PBE run on Sn2SSe (R-3m), -2% biaxial strain in the (10-10) plane finished: ε_zz (z normal to the (10-10) plane) = 1.884 %
PBE run on CoAuIn4 (R-3m), (10-10) biaxial strain, ε = -2.4% finished: ε_zz (z normal to the (10-10) plane) = 2.621 %
PBE run on rhombohedral AgBiSe2 (R-3m), +1.6% biaxial strain in the (10-10) plane finished: ε_zz (z normal to the (10-10) plane) = -1.536 %
PBE run on Hf3ZrN4 (R-3m), +3% biaxial strain in the (10-10) plane finished: ε_zz (z normal to the (10-10) plane) = -2.036 %
PBEsol run on Ga5Al3P4As4 (R3m), (10-10) biaxial strain, ε = -1% finished: ε_zz (z normal to the (10-10) plane) = 0.645 %
PBE run on Co4NiSi10 (R-3m), (10-10) biaxial strain, ε = -1.5% finished: ε_zz (z normal to the (10-10) plane) = 1.367 %
PBE run on Ni4AgCuSn2 (R-3m), (10-10) biaxial strain, ε = +1.5% finished: ε_zz (z normal to the (10-10) plane) = -1.862 %
PBE run on Hf2ZrN2 (R-3m), (10-10) biaxial strain, ε = +1.2% finished: ε_zz (z normal to the (10-10) plane) = -0.688 %